1. AgAuZnGeTe4 (I-4, #82), (1,1) superlattice: GGA-PBEsol energy of formation -0.11 eV/atom